Relaxed structures from a DFT study of these cases:
- an O vacancy with added N near the interface of amorphous HfO2 on amorphous Al2O3
- an O vacancy near the interface of amorphous HfO2 on amorphous Al2O3

They can include metastable forms and reference structures, such as a clean host or a free molecule. Learned potentials proposed many of the starting structures, and made any amorphous part.

A periodic cell (Al52Hf40NO157, charge +2, net moment 1 μB), relaxed in r2SCAN:
250
Lattice="11 0 0 0 11 0 0 0 23.3476" pbc="T T T"
Al 7.768 5.762 0.009
Al 3.285 7.186 0.033
O 0.729 4.541 0.149
Hf 0.04 6.592 0.2
Hf 4.666 2.315 0.448
Hf 1.175 9.518 0.363
O 9.648 3.124 0.531
O 3.74 5.476 0.539
O 2.402 0.193 0.571
O 7.113 7.276 0.674
Hf 8.164 1.862 0.81
Hf 4.517 10.013 0.984
O 10.09 8.292 1.119
Hf 8.084 8.966 1.063
O 1.723 7.613 1.193
O 4.408 7.853 1.337
O 8.587 0.003 1.495
O 7.487 4.99 1.608
O 0.945 1.952 1.678
Hf 5.367 5.841 1.828
O 6.324 9.838 1.785
O 4.43 1.163 2.02
O 5.068 3.778 1.954
O 10.219 5.736 2.045
Hf 0.065 3.798 2.121
O 0.917 9.825 2.397
Hf 2.338 0.731 2.735
O 7.106 1.799 2.674
O 3.474 9.963 2.705
O 1.686 4.406 2.964
Hf 2.922 8.033 3.087
Hf 10.714 8.208 3.111
O 8.457 9.011 3.151
Hf 8.443 5.292 3.341
O 3.953 6.323 3.335
Hf 7.394 10.887 3.335
O 9.553 3.521 3.537
O 6.611 6.476 3.519
Hf 5.282 2.647 3.658
O 1.258 7.093 3.712
O 3.455 1.855 4.1
O 9.452 6.969 4.224
O 1.245 0.851 4.422
O 7.083 4 4.355
O 8.957 0.534 4.484
Hf 2.58 5.187 4.501
O 4.501 4.269 4.554
Hf 7.495 7.965 4.738
O 6.367 9.753 4.718
Hf 8.388 2.502 5.005
O 3.224 8.452 5.029
O 10.823 9.089 4.954
O 6.446 1.601 5.194
Hf 10.758 0.053 5.428
O 1.876 3.544 5.494
Hf 5.774 5.576 5.525
O 7.801 6.055 5.734
O 5.766 7.578 5.868
O 4.178 0.27 6.049
Hf 2.607 1.623 6.014
Hf 4.664 9.306 6.013
O 10.288 2.044 6.13
O 1.413 6.097 6.062
Hf 10.532 7.227 6.135
O 10.115 5.157 6.196
O 8.595 8.636 6.247
O 3.89 5.661 6.625
O 1.413 0.016 6.802
O 4.297 2.8 6.789
O 8.185 3.202 6.883
Hf 0.736 4.207 6.986
Hf 5.641 1.293 7.194
O 6.337 5.025 7.447
O 0.93 8.198 7.382
O 9.903 10.639 7.387
Hf 8.425 5.131 7.482
O 7.711 0.859 7.57
Hf 2.639 6.984 7.633
Hf 7.927 9.862 7.616
O 5.885 10.157 7.666
O 1.668 2.489 7.787
O 9.539 6.97 7.923
O 3.74 8.723 7.882
Hf 9.451 1.79 7.992
Hf 4.68 4.181 8.208
Hf 0.676 9.965 8.336
O 10.19 3.789 8.386
O 1.551 5.406 8.447
O 3.906 0.877 8.577
O 5.894 2.652 8.883
O 4.129 5.955 9.249
O 0.022 0.87 9.292
O 8.463 9.333 9.414
Hf 4.371 10.087 9.404
Hf 2.265 1.72 9.568
O 3.31 3.55 9.648
O 8.465 5.392 9.621
O 2.151 10.417 9.694
Hf 9.468 7.39 9.911
O 8.903 2.232 9.963
O 5.844 8.542 9.978
O 0.038 8.722 9.986
O 2.352 7.343 10.092
O 5.983 0.09 10.343
Hf 9.79 4.039 10.322
Hf 2.312 5.227 10.293
O 0.921 3.73 10.496
Hf 4.492 7.325 10.745
Hf 5.589 2.148 10.875
O 10.608 6.012 10.968
Hf 7.275 9.723 11.075
Hf 10.253 0.908 11.169
O 3.75 1.433 11.171
O 3.703 9.144 11.207
Hf 1.602 9.06 11.367
O 1.318 1.444 11.53
O 5.343 3.981 11.465
O 8.274 7.853 11.456
O 8.442 0.246 11.877
O 10.208 2.744 12.108
O 3.441 5.838 12.078
O 10.968 10.263 12.143
Al 0.963 3.135 12.202
O 5.854 6.674 12.155
Al 0.078 6.26 12.639
Al 2.797 1.154 12.67
O 6.533 1.854 12.704
Al 5.177 5.14 12.726
O 1.336 7.464 12.702
Al 7.295 7.365 12.895
O 0.914 4.775 12.989
O 6.818 9.174 13
O 2.172 10.416 13.137
N 8.509 5.869 13.255
O 2.299 2.822 13.365
Al 8.093 1.095 13.457
O 4.248 0.614 13.64
Al 2.732 6.642 13.597
O 9.633 6.571 13.594
Al 0.322 10.554 13.932
O 6.386 4.371 13.958
O 3.608 8.15 13.961
Al 5.608 1.523 14.201
O 8.654 2.646 14.24
Al 8.104 4.293 14.252
Al 3.58 9.997 14.257
O 9.574 0.315 14.355
O 4.458 5.723 14.392
O 6.926 0.435 14.701
Al 1.547 4.085 14.658
Al 6.783 9.67 14.71
O 0.822 1.152 14.841
O 6.756 7.368 14.768
O 0.289 9.182 14.937
Al 10.226 2.092 15.031
Al 4.906 7.53 15.031
O 2.019 5.834 15.051
O 10.815 3.843 15.243
O 5.13 9.453 15.334
Al 5.301 4.452 15.354
O 5.173 2.654 15.562
O 8.211 9.242 15.678
O 8.36 5.057 15.842
O 3.088 10.832 15.768
Al 2.168 1.335 16.013
O 2.368 3.187 15.979
Al 8.152 7.47 16.012
Al 9.191 10.679 16.247
O 9.867 7.059 16.282
Al 10.192 5.17 16.428
Al 0.044 8.43 16.438
O 9.766 1.457 16.582
O 4.258 7.21 16.632
Al 2.259 6.246 16.82
O 5.806 4.894 16.985
Al 4.275 10.278 17.047
O 1.584 7.871 17.187
Al 5.498 2.285 17.337
O 0.698 5.459 17.305
O 10.361 9.852 17.378
O 7.196 2.881 17.512
Al 7.599 4.71 17.451
O 7.274 7.12 17.515
O 7.983 0.112 17.608
O 5.339 0.603 17.606
O 2.498 1.539 17.724
Al 8.54 1.779 17.724
Al 2.489 3.368 17.791
Al 5.515 7.554 17.826
O 3.155 5.125 17.898
O 9.528 4.426 17.98
O 5.445 9.259 17.994
O 2.887 10.068 18.202
O 4.374 3.13 18.49
Al 4.84 4.943 18.543
Al 6.707 10.384 18.609
Al 2.038 8.659 18.691
O 1.108 3.525 18.936
Al 0.141 5.046 19.015
Al 10.607 10.425 19.09
O 7.572 5.183 19.177
O 5.202 6.572 19.211
Al 2.633 0.512 19.256
O 9.167 2.139 19.281
Al 7.944 7.055 19.308
O 7.546 8.956 19.444
O 0.801 0.642 19.5
O 9.651 6.952 19.514
O 0.547 9.016 19.559
Al 8.787 3.924 19.698
O 1.077 6.296 19.924
O 2.973 7.978 19.988
O 6.671 0.488 20.122
Al 0.917 2.293 20.193
O 2.677 1.997 20.305
O 5.305 4.452 20.332
O 9.417 10.796 20.341
Al 3.905 3.212 20.444
Al 10.952 7.603 20.423
O 3.747 10.677 20.534
Al 8.236 1.314 20.588
O 10.267 4.317 20.579
Al 2.638 6.349 20.785
O 7.813 3.094 20.951
Al 5.683 6.137 21.016
O 7.189 7.082 21.006
O 2.922 4.564 21.125
Al 7.203 8.832 21.167
Al 3.935 8.931 21.162
Al 5.245 0.345 21.272
O 5.018 2.277 21.469
O 5.615 9.431 21.572
Al 6.337 3.536 21.687
O 4.279 7.009 21.734
O 0.426 2.431 21.913
O 0.066 8.133 22.133
Al 9.57 10.627 22.08
O 8.51 1.017 22.333
Al 10.357 3.9 22.36
O 1.908 6.38 22.436
O 8.377 9.339 22.411
O 6.366 5.155 22.451
O 9.421 5.581 22.74
O 3.084 9.003 22.808
Al 2.483 4.592 22.911
O 0.088 10.975 22.875
O 5.146 0.427 23.051
O 2.791 2.826 23.24
Al 1.313 1.568 23.279
O 6.603 2.746 23.329

A periodic cell (Al52Hf40NO157, charge -1), relaxed in r2SCAN:
250
Lattice="11 0 0 0 11 0 0 0 23.3476" pbc="T T T"
Al 3.329 7.191 0.012
O 0.753 4.553 0.146
Hf 0.058 6.6 0.226
Hf 1.194 9.539 0.339
Hf 4.69 2.327 0.446
O 2.408 0.212 0.527
O 9.66 3.125 0.505
O 3.767 5.478 0.525
O 7.146 7.301 0.635
Hf 8.168 1.876 0.78
Hf 8.082 8.993 1.035
Hf 4.522 10.024 0.962
O 10.072 8.289 1.124
O 1.746 7.642 1.173
O 4.433 7.848 1.334
O 8.607 0.03 1.473
O 7.472 5.001 1.583
O 0.981 1.981 1.676
O 6.33 9.863 1.767
Hf 5.352 5.854 1.872
O 4.399 1.175 2.008
O 5.056 3.791 1.978
O 10.193 5.699 2.016
Hf 0.071 3.82 2.154
O 0.868 9.9 2.351
O 7.05 1.79 2.612
O 3.42 9.965 2.623
Hf 2.337 0.759 2.751
O 1.635 4.459 3.062
Hf 2.884 8.032 3.069
Hf 10.645 8.365 3.14
O 8.445 9.058 3.142
Hf 8.425 5.298 3.322
O 3.893 6.315 3.339
Hf 7.402 10.92 3.345
O 9.545 3.518 3.531
O 6.6 6.498 3.482
Hf 5.29 2.669 3.683
O 1.169 7.219 3.727
O 3.471 1.871 4.132
O 9.398 6.995 4.192
O 7.092 4.007 4.334
O 1.24 0.911 4.436
O 8.947 0.601 4.509
O 4.498 4.263 4.645
Hf 2.585 5.206 4.633
Hf 7.436 7.97 4.729
O 6.339 9.792 4.689
O 3.198 8.623 4.932
O 10.757 9.202 4.964
Hf 8.374 2.558 5.076
O 6.443 1.626 5.199
Hf 10.753 0.151 5.492
O 1.879 3.558 5.571
Hf 5.672 5.593 5.704
O 7.696 6.1 5.791
O 5.715 7.63 5.84
Hf 4.621 9.341 6.023
O 4.181 0.331 6.089
Hf 2.62 1.679 6.095
O 10.021 5.131 6.106
O 1.301 6.085 6.086
Hf 10.52 7.223 6.079
O 10.265 2.127 6.228
O 8.553 8.654 6.213
O 3.775 5.925 6.49
O 1.428 0.072 6.813
O 8.055 3.228 6.921
Hf 0.599 4.166 7.025
O 4.313 2.879 7.072
Hf 5.64 1.306 7.248
O 0.902 8.25 7.335
O 9.912 10.655 7.395
Hf 8.396 5.158 7.486
O 7.73 0.9 7.625
O 6.223 5.045 7.58
Hf 7.933 9.907 7.577
Hf 2.518 6.978 7.736
O 5.891 10.154 7.663
O 1.608 2.479 7.838
O 3.69 8.73 7.847
O 9.589 6.966 7.852
Hf 9.433 1.891 8.153
O 10.015 3.876 8.396
O 1.464 5.326 8.444
Hf 0.672 9.998 8.36
O 3.91 0.802 8.656
Hf 4.825 4.082 8.715
O 5.987 2.43 8.987
O 0.006 0.869 9.328
O 4.085 5.974 9.322
O 8.396 9.32 9.359
Hf 4.317 9.929 9.431
O 8.326 5.578 9.54
Hf 2.279 1.69 9.589
O 2.154 10.38 9.741
O 3.075 3.607 9.792
Hf 9.454 7.453 9.836
O 2.076 7.332 9.915
O 5.801 8.472 10.04
O 10.956 8.842 9.954
O 8.979 2.276 10.16
Hf 1.976 5.302 10.399
O 5.918 10.992 10.391
Hf 9.439 4.277 10.612
O 0.525 3.831 10.716
O 5.664 4.018 10.891
Hf 4.573 7.108 10.916
Hf 5.67 1.927 10.962
O 10.526 6.188 11.018
Hf 7.264 9.643 11.081
O 3.784 1.524 11.242
O 3.633 8.92 11.189
Hf 10.268 0.881 11.273
O 8.308 7.869 11.403
Hf 1.529 8.942 11.38
O 1.351 1.521 11.477
O 8.391 0.215 11.897
O 3.174 5.963 11.991
O 6.136 6.501 12.107
Al 6.596 4.778 12.171
O 10.958 10.216 12.168
Al 0.797 3.167 12.339
N 8.434 4.564 12.319
Al 2.747 1.227 12.697
O 6.52 1.905 12.777
O 10.364 2.207 12.797
Al 10.631 6.38 12.844
O 1.111 7.461 12.761
Al 7.516 7.386 12.958
O 6.834 9.123 12.984
O 0.588 4.846 13.118
O 2.173 10.429 13.094
O 2.224 2.933 13.375
Al 8.12 1.009 13.537
O 4.208 0.648 13.65
Al 2.644 6.617 13.597
O 9.107 6.931 13.748
O 6.45 4.377 13.93
O 3.525 8.156 13.933
Al 0.361 10.516 13.948
Al 8.221 4.167 14.123
Al 3.548 9.993 14.241
Al 5.606 1.465 14.259
O 9.577 0.178 14.398
O 8.514 2.493 14.504
O 4.321 5.784 14.471
O 6.882 0.3 14.661
Al 1.483 4.12 14.688
O 6.684 7.379 14.729
Al 6.787 9.511 14.737
O 0.884 1.087 14.828
Al 10.253 2.011 14.903
Al 4.826 7.452 14.981
O 0.382 9.175 14.991
O 1.918 5.857 15.08
Al 5.251 4.497 15.186
O 10.794 3.769 15.297
O 5.088 9.433 15.3
O 5.172 2.668 15.521
O 8.427 5.116 15.703
Al 8.357 7.25 15.65
O 8.269 9.127 15.653
O 3.098 10.833 15.772
Al 2.171 1.331 16.022
O 2.353 3.191 15.981
Al 9.239 10.596 16.214
O 10.021 6.98 16.293
Al 10.268 5.13 16.426
O 9.902 1.382 16.547
Al 0.095 8.388 16.463
O 4.237 7.25 16.651
Al 2.321 6.246 16.822
O 5.792 4.889 16.881
Al 4.331 10.251 16.983
O 1.616 7.843 17.236
Al 5.556 2.32 17.277
Al 7.594 4.838 17.333
O 0.78 5.388 17.334
O 7.257 2.924 17.438
O 7.394 6.991 17.372
O 10.383 9.792 17.406
O 8.016 0.131 17.522
O 5.373 0.617 17.548
Al 8.614 1.804 17.591
O 2.512 1.552 17.732
Al 5.635 7.527 17.701
Al 2.483 3.391 17.775
O 3.19 5.128 17.936
O 5.541 9.242 17.899
O 9.555 4.448 17.952
O 2.963 10.06 18.195
O 4.427 3.127 18.467
Al 4.897 4.95 18.481
Al 6.757 10.394 18.522
Al 2.096 8.664 18.692
O 1.135 3.515 18.974
Al 0.157 5.037 19.021
O 7.578 5.177 19.12
O 5.302 6.592 19.134
Al 10.647 10.411 19.077
Al 2.686 0.51 19.233
O 9.178 2.126 19.2
Al 7.997 7.046 19.208
O 7.604 8.956 19.359
O 0.849 0.619 19.51
O 9.696 6.956 19.501
Al 8.779 3.905 19.607
O 0.608 9.019 19.586
O 1.094 6.274 19.955
O 3.014 7.959 19.986
O 6.698 0.463 20.073
Al 0.969 2.267 20.196
O 2.726 1.983 20.305
O 5.314 4.479 20.298
O 9.446 10.803 20.317
Al 3.943 3.221 20.393
Al 10.988 7.601 20.426
Al 8.252 1.317 20.513
O 3.785 10.666 20.524
O 10.233 4.304 20.559
Al 2.672 6.333 20.774
O 7.798 3.073 20.864
Al 5.748 6.156 20.943
O 7.249 7.102 20.937
O 2.949 4.552 21.123
Al 7.259 8.844 21.088
Al 3.991 8.918 21.142
Al 5.284 0.348 21.244
O 5.051 2.282 21.432
O 5.67 9.432 21.536
Al 6.357 3.549 21.64
O 4.337 7.004 21.708
O 0.462 2.446 21.906
O 0.093 8.134 22.143
Al 9.573 10.658 22.059
O 8.505 1.044 22.287
Al 10.372 3.918 22.342
O 6.434 5.171 22.375
O 1.949 6.389 22.431
O 8.395 9.36 22.379
O 9.448 5.598 22.732
O 3.135 9.006 22.79
Al 2.506 4.602 22.899
O 0.085 10.985 22.863
O 5.17 0.441 23.031
O 2.821 2.841 23.241
Al 1.342 1.597 23.279
O 6.612 2.783 23.302
Al 7.785 5.776 23.338

A periodic cell (Al52Hf40NO157, charge +4, net moment 1 μB), relaxed in r2SCAN:
250
Lattice="11 0 0 0 11 0 0 0 23.3476" pbc="T T T"
Al 3.345 7.141 0.029
O 0.774 4.478 0.141
Hf 0.095 6.516 0.24
Hf 1.234 9.452 0.308
Hf 4.71 2.252 0.444
O 9.69 3.076 0.512
O 2.473 0.12 0.581
O 3.796 5.429 0.553
O 7.128 7.222 0.653
Hf 8.193 1.834 0.8
Hf 4.535 9.981 1.018
O 10.095 8.2 1.144
Hf 8.102 8.902 1.057
O 1.813 7.589 1.197
O 4.437 7.812 1.364
O 8.614 10.968 1.477
O 7.532 4.95 1.568
O 0.975 1.868 1.667
Hf 5.444 5.78 1.778
O 6.354 9.783 1.785
O 4.456 1.095 2.032
O 5.111 3.719 1.963
O 10.238 5.611 2.027
Hf 0.068 3.695 2.093
O 0.953 9.83 2.351
Hf 2.342 0.653 2.737
O 7.131 1.77 2.692
O 1.747 4.334 2.845
O 3.528 9.885 2.829
Hf 2.966 7.949 3.066
Hf 10.742 8.292 3.107
O 8.495 9.019 3.145
Hf 8.503 5.261 3.291
Hf 7.44 10.86 3.292
O 4.025 6.275 3.382
O 9.575 3.463 3.537
O 6.654 6.453 3.472
O 1.265 7.118 3.628
Hf 5.292 2.571 3.65
O 3.467 1.775 4.116
O 9.465 6.971 4.157
O 1.228 0.829 4.415
O 7.114 4.003 4.353
Hf 2.592 5.061 4.39
O 8.937 0.529 4.527
O 4.502 4.171 4.556
Hf 7.49 7.963 4.69
O 6.344 9.769 4.668
O 10.826 9.121 4.949
Hf 8.392 2.501 5.027
O 6.436 1.631 5.281
O 3.181 8.234 5.26
Hf 10.745 0.073 5.449
Hf 5.779 5.562 5.412
O 1.838 3.498 5.465
O 7.812 6.108 5.712
O 5.76 7.585 5.811
O 1.349 6.047 5.851
Hf 2.588 1.62 6.01
Hf 4.729 9.352 5.99
Hf 10.415 7.233 6.077
O 4.15 0.274 6.158
O 10.288 2.029 6.175
O 10.095 5.153 6.171
O 8.588 8.682 6.189
O 3.929 5.637 6.563
O 1.417 0.041 6.828
O 4.238 2.771 6.835
O 8.189 3.172 6.921
Hf 0.761 4.256 6.956
Hf 2.65 7.175 7.038
Hf 5.65 1.34 7.231
O 6.311 4.979 7.327
O 0.863 8.192 7.277
Hf 8.39 5.135 7.42
O 9.907 10.65 7.423
Hf 7.943 9.88 7.616
O 5.895 10.146 7.63
O 7.713 0.875 7.755
O 1.674 2.532 7.839
O 9.494 7.008 7.874
O 3.697 8.752 7.851
Hf 9.483 1.808 8.052
Hf 4.637 4.262 8.141
O 10.211 3.833 8.322
O 1.783 5.488 8.292
Hf 0.675 9.931 8.327
O 3.982 0.965 8.819
O 5.901 2.751 8.885
O 0.052 0.795 9.379
O 8.412 9.338 9.43
Hf 4.288 10.034 9.421
O 8.411 5.464 9.508
O 4.29 5.886 9.479
Hf 2.121 1.692 9.615
O 3.448 3.469 9.747
O 2.133 10.41 9.699
Hf 9.422 7.434 9.862
O 0.061 8.672 9.916
O 5.771 8.546 9.99
O 9.147 2.288 10.11
Hf 9.789 4.209 10.223
Hf 2.385 5.286 10.173
O 2.336 7.29 10.423
O 5.814 0.09 10.459
O 0.972 3.792 10.525
Hf 5.183 2.057 10.668
Hf 4.49 7.323 10.899
O 10.519 6.076 10.98
Hf 7.172 9.682 11.086
Hf 10.165 0.708 11.276
O 3.377 1.404 11.287
O 3.672 9.189 11.262
Hf 1.572 8.969 11.396
O 8.29 7.847 11.467
O 8.231 0.291 11.774
O 0.932 1.617 11.832
O 5.106 3.744 11.831
O 10.901 10.059 12.108
O 3.431 5.806 12.194
O 5.945 6.593 12.164
Al 1.024 3.38 12.252
O 9.979 3.434 12.329
N 8.872 4.061 12.289
O 6.347 1.992 12.579
Al 10.702 6.313 12.736
Al 2.594 1.23 12.866
Al 5.136 5.184 12.872
Al 7.412 7.305 12.948
O 1.026 7.522 12.884
O 6.819 9.102 12.994
O 0.802 4.946 13.087
O 2.046 10.416 13.21
Al 8.012 1.319 13.314
O 2.291 2.994 13.416
O 8.986 6.158 13.427
O 9.861 0.948 13.498
Al 2.49 6.634 13.579
O 4.119 0.663 13.707
O 6.522 4.543 13.932
Al 0.287 10.689 13.874
O 3.496 8.099 13.955
Al 5.537 1.557 14.145
Al 8.248 4.503 14.173
Al 3.536 9.977 14.272
O 8.508 2.747 14.387
O 6.931 0.458 14.483
O 4.498 5.691 14.507
O 6.75 7.282 14.738
Al 6.775 9.691 14.669
Al 1.567 4.1 14.77
O 0.876 1.194 14.861
Al 10.197 2.137 14.923
Al 4.862 7.484 15.013
O 2.036 5.829 15.116
O 5.112 9.43 15.249
O 10.734 9.659 15.188
O 10.806 3.847 15.26
Al 5.47 4.479 15.364
O 5.231 2.699 15.505
O 8.157 9.185 15.653
O 3.025 10.737 15.809
O 8.395 5.189 15.852
Al 8.162 7.335 15.946
O 2.373 3.148 16.04
Al 2.171 1.291 16.086
O 9.961 7.077 16.128
O 9.647 1.187 16.3
Al 10.244 5.201 16.448
Al 9.277 10.391 16.405
Al 0.052 8.452 16.482
O 4.267 7.223 16.66
Al 2.337 6.259 16.862
O 5.887 4.881 17.015
O 1.617 7.915 17.15
Al 4.288 10.249 17.056
Al 5.543 2.271 17.282
O 0.738 5.497 17.341
O 7.261 2.826 17.424
Al 7.673 4.657 17.44
O 5.362 0.59 17.487
O 7.346 7.112 17.514
Al 8.556 1.653 17.596
O 10.346 9.662 17.631
O 8.022 10.984 17.638
O 2.549 1.497 17.773
Al 2.57 3.335 17.829
Al 5.582 7.527 17.822
O 9.582 4.374 17.937
O 3.209 5.117 17.942
O 5.487 9.237 17.978
O 2.936 10.034 18.244
O 4.435 3.101 18.471
Al 4.908 4.916 18.554
Al 6.766 10.285 18.646
Al 2.093 8.622 18.718
O 1.166 3.499 18.937
Al 0.193 5.019 19.031
O 9.176 2.048 19.167
O 7.649 5.122 19.165
O 5.31 6.542 19.219
Al 10.688 10.349 19.241
Al 2.687 0.471 19.299
Al 8.007 6.991 19.311
O 0.852 0.611 19.542
O 9.728 6.906 19.512
O 7.588 8.873 19.476
Al 8.843 3.827 19.643
O 0.674 8.973 19.702
O 1.131 6.24 19.968
O 3.069 7.894 19.962
O 6.702 0.426 20.108
Al 0.981 2.275 20.202
O 2.737 1.966 20.323
O 5.367 4.403 20.326
O 9.452 10.756 20.4
Al 8.278 1.251 20.544
Al 3.974 3.169 20.451
Al 0.011 7.538 20.474
O 10.308 4.227 20.55
O 3.795 10.626 20.563
Al 2.703 6.289 20.797
O 7.865 3.021 20.908
Al 5.747 6.086 21.018
O 7.282 6.999 21.048
O 2.99 4.511 21.145
Al 7.261 8.752 21.196
Al 4.002 8.87 21.154
Al 5.302 0.282 21.285
O 5.076 2.219 21.477
O 5.676 9.371 21.573
Al 6.4 3.475 21.671
O 4.343 6.955 21.745
O 0.48 2.383 21.917
Al 9.587 10.619 22.141
O 0.129 8.075 22.189
O 8.514 0.995 22.33
Al 10.411 3.851 22.339
O 8.427 9.293 22.434
O 6.405 5.09 22.452
O 1.967 6.325 22.456
O 9.489 5.54 22.719
O 3.146 8.953 22.798
Al 2.534 4.536 22.924
O 0.138 10.939 22.884
O 5.201 0.363 23.071
Al 1.366 1.507 23.272
O 6.64 2.711 23.33
O 2.839 2.766 23.254
Al 7.821 5.731 23.301
